Calculated properties

Fm-3m Au(110) on F-43m BAs(110) | r2SCAN+rVV10 (remark: this method failed a lab check: work of separation) | work of separation 1.60 J/m²
Pt(001) on Li2O(111) (antifluorite structure) | r2SCAN+rVV10 (remark: this method failed a lab check: a work of adhesion's change between two substrates) | work of separation 1.09 J/m² | work of adhesion (lesser of the work of separation and twice the metal surface energy) 1.09 J/m² | contact angle θ 124 °